DFT results

At the SevenNet-l3i5 (machine-learned potential) level, monoclinic SrCaZn4Bi4 (C2/m) shows a bulk modulus of 33 GPa. At the PBEsol level, orthorhombic Fe2NiPd (Cmmm) shows a bulk modulus of 205 GPa. At the PBEsol level, hexagonal Nb5C2N3 (P-6m2) shows a bulk modulus of 315 GPa. According to PET-OMat-S (machine-learned potential), orthorhombic CoRhAs2 (Pmn2_1) has a bulk modulus of 148 GPa. At the PBEsol level, orthorhombic Sr2SnTe3Se (Ama2) shows a bulk modulus of 28 GPa. According to SevenNet-l3i5+D3(BJ) (machine-learned potential), triclinic PN2F5 (P1) (remark: doubtful: it relaxed to a cell whose proportions differ from the given one's by over 8%) has a bulk modulus of 6 GPa. According to PBEsol, tetragonal Mg3BN3 (P4/mmm) has a bulk modulus of 119 GPa. According to Stillinger-Weber (force field), rhombohedral Cd3ZnTe4 (R3m) has a bulk modulus of 46 GPa.